Calculated properties

Crystal  Symmetry  Case  Theory  Remark  Formation energy [eV atom⁻¹]  measured
HfMoN2  P-3m1, #164  -  PET-OMAD-S (machine-learned potential)  -  -1.0  -
Pb2BiNbO6  P4/mmm  -  PBE  -  -1.4  -
HfTiTaN3  P3m1, #156  -  r2SCAN  doubtful: it includes the strain energy of another functional's geometry  -1.6  -
TiPS3  -  2D sheet  MACE-MPA-0 (machine-learned potential)  -  -0.8  -
LaSbRu2O6  R3, #146  -  PBE  -  -1.5  -
FeCo3  P4/mmm  -  r2SCAN  -  0.0  -
HfNb5N6  P-31m, #162  -  PBEsol  doubtful: it includes the strain energy of another functional's geometry  -1.5  -
W3MoSe4Te4  P3m1, #156  -  r2SCAN  doubtful: it includes the strain energy of another functional's geometry  -0.4  -
zinc-blende GaN  F-43m, #216  -  MACE-MPA-0 (machine-learned potential)  -  -0.5  GaN (P63mc): formation enthalpy -37.7 kcal/mol (N2 equilibrium pressure)
RbRe2O6  Fd-3m  -  r2SCAN  doubtful: it includes the strain energy of another functional's geometry  -1.8  -
Cs2AuInI6  P4/mmm, #123  -  PBE  -  -0.9  -
Sc2AsN  Cm, #8  -  PET-OMAD-S (machine-learned potential)  -  -1.4  -
ZrTiSi2  Cmmm, #65  -  PBE  -  -0.5  -
CsK3V2F12  P-4m2, #115  -  PBE+U  -  -3.2  -
Mo2SSe3  P3m1, #156  -  optB88-vdW  -  -0.8  -
cubic BaPtAs  -  -  PBE  -  -1.0  -